Calculations on a LiCl(100)/MgO(100) heterostructure with r²SCAN+rVV10 with HSE06 band edges yield a barrier height for holes going from LiCl to MgO of -1.04 eV and a barrier height for electrons going from MgO to LiCl of 0.156 eV.